Simulation summary

At the r2SCAN level, a neutral Mo$_\text{Ta}$ center in trigonal TaMoS$_{3}$Se (P3m1) (24-atom host supercell, chemical potentials taken from the elemental phases) (remark: doubtful: it includes the strain energy of another functional's geometry) shows a formation energy of 0.5 eV.

At the PBE level, a neutral Co$_\text{Mn}$ center in tetragonal CaMnCoP$_{2}$ (I$\bar{4}$m2) (25-atom host supercell, chemical potentials taken from the elemental phases) (remark: doubtful: it includes the strain energy of another functional's geometry) shows a formation energy of -0.1 eV.

At the PBEsol level, a neutral Ga$_\text{P}$ center in trigonal Ga$_{2}$PAs (P3m1) (36-atom host supercell, chemical potentials taken from the elemental phases) shows a formation energy of 2.2 eV.

According to LDA, a neutral V$_\text{Zn}$ center (site 1 of 2) in rhombohedral MgCdZn$_{4}$O$_{6}$ (R3) (24-atom host supercell, chemical potentials taken from the elemental phases) has a formation energy of 5.9 eV.